Calculated properties

Task: estimate the optB88-vdW//rev-vdW-DF2 result for the reaction CH2* → CH* + H* on Mo(110) (remark: not checked against measurements).
Answer: ΔE_r (each adsorbed species calculated separately) -0.77 eV

Q: What does optB88-vdW//rev-vdW-DF2 give for the reaction COOH* → CO2* + H* on Ru(0001) precovered with 11.8 O per nm² (1.02 nm² cell) (remark: not checked against measurements)?
A: The ΔE_r (each adsorbed species calculated separately) is -0.24 eV.